[r²SCAN shifted to the HSE06 gap] Na2H4Te2O7 (P-1): real part of the refractive index at 589 nm with the electric field 33° off the b axis = 1.69, refractive index at 589 nm for light polarized at 31° to a = 1.78, refractive index n for 589 nm light polarised at 26° to the c axis = 1.88
[r²SCAN+U] MnTe6O13 (R-3): principal component of the electric field gradient at the manganese site = 0.54 ×10²¹ V/m², EFG asymmetry (Mn) = 0.00, Mn quadrupolar coupling constant CQ (absolute value) = 4.29 MHz, highest nuclear quadrupole resonance frequency of manganese = 1.29 MHz
[r2SCAN] RbPbIF2 (Cmcm): 5p orbital population per I atom (occupied states) = 5.6, DOS-weighted average of E − E_VBM over occupied I 5p states = -0.65 eV, 2p orbital population per F atom (occupied states) = 5.7, DOS-weighted average of E − E_VBM over occupied F 2p states = -3.56 eV
[r2SCAN] TmCo2Si2 (I4/mmm): volume = 14 A^3/atom
[r²SCAN+rVV10] TiSnSe4 (P2/m): volume = 25 A^3/atom
[r2SCAN] Ba2Cu3ZnGe4 (P-4m2): CIE 1976 lightness = 70, CIELAB red-green coordinate a* = 8, b* coordinate in CIELAB colour space = 1, chroma (C*ab) = 8
[r2SCAN] HfCoP (Pnma): 11 component of the elastic stiffness tensor in Voigt notation = 374 GPa, 12 component of the elastic stiffness tensor in Voigt notation = 151 GPa, 13 component of the elastic stiffness tensor in Voigt notation = 131 GPa, 22 component of the elastic stiffness tensor in Voigt notation = 368 GPa, 23 component of the elastic stiffness tensor in Voigt notation = 153 GPa, 33 component of the elastic stiffness tensor in Voigt notation = 367 GPa
[r2SCAN] Cu2Ag3 (C2/m): Re εr at 633 nm wavelength = -14, imaginary part of the dielectric function at 633 nm = 3.7
[r2SCAN] CrFe11Si4 (R-3m): 11 component of the elastic stiffness tensor in Voigt notation = 329 GPa, 12 component of the elastic stiffness tensor in Voigt notation = 127 GPa, 13 component of the elastic stiffness tensor in Voigt notation = 94.3 GPa, 33 component of the elastic stiffness tensor in Voigt notation = 392 GPa, 44 component of the elastic stiffness tensor in Voigt notation = 62.6 GPa, 14 component of the elastic stiffness tensor in Voigt notation = 50.5 GPa
[r2SCAN] YPdAl2 (Cmcm): ħω_p = 3.85 eV, root-mean-square Fermi velocity = 5.19 ×10⁵ m/s, interconnect figure of merit ρλ = 18.5 ×10⁻¹⁶ Ω m², ħω_p,min = 3.06 eV, largest principal plasma frequency = 4.70 eV, resistivity–mean free path product along the best axis = 12.7 ×10⁻¹⁶ Ω m²
[r2SCAN] YCo2Al9 (P6/mmm): interband ε2 averaged over 800–2500 nm = 34
[HSE06] Fr2EuBr4 (I4/mmm): theoretical energy gap = 2.7 eV